DFT results

Within rev-vdW-DF2, stepped Mo(321) with one Mo atom at a depth of 2.3 Å replaced by Pd is found to have a height of Pd above the clean surface's top atoms of -2.42 Å, a displacement of Pd from the lattice site of 0.10 Å, a distance from Pd to the nearest Mo of 2.71 Å, a Bader charge of Pd of -0.73 e and a largest displacement of a host atom of 0.16 Å. Within rev-vdW-DF2, the Pd_Ni defect at a site 2.0 Å under the (111) surface of ferromagnetically ordered Ni is found to have a height of Pd above the clean surface's top atoms of -1.94 Å, a displacement of Pd from the lattice site of 0.06 Å, a distance from Pd to the nearest Ni of 2.50 Å, a Bader charge of Pd of -0.28 e, a change in the slab's magnetic moment of -0.2 μB and a largest displacement of a host atom of 0.12 Å.